Task: estimate the r²SCAN+rVV10 and r²SCAN result for ZrSiTe4 (Cmc2_1).
Answer: largest longitudinal e 0.39 C/m², largest longitudinal d 8.6 pC/N, largest shear d 12.6 pC/N, size of hydrostatic d 8.2 pC/N, largest longitudinal g 72.6 mV m/N and largest thickness coupling k2 2.4 %

Q: What does DFT (r2SCAN) give for Ta2N (P-31m)?
A: The plasma energy is 4.0 eV, the root mean square Fermi speed is 0.53 ×10⁶ m/s, the states of both spins at Fermi level is 0.29 per eV per atom, the electron phonon coupling lambda is 0.40, the transport electron phonon coupling is 0.42 and the phonon energy below which half of the transport coupling lies is 15 meV.

Task: estimate the DFT (r2SCAN) result for Dy3NiGaSe7 (P6_3) (remark: without LO-TO splitting).
Answer: top optical phonon 272 cm⁻¹

Q: What does DFT (r2SCAN) give for Rb2Bi2(SeO3)3F2 (Cm) (remark: signs depend on the cell's orientation)?
A: The Pockels coefficient (r62) is -19.8 pm/V, the Pockels coefficient (r42) is 12.1 pm/V, the Pockels coefficient (r23) is 5.07 pm/V, the Pockels coefficient (r21) is -4.77 pm/V, the Pockels coefficient (r53) is -3.17 pm/V and the Pockels coefficient (r31) is -3.12 pm/V.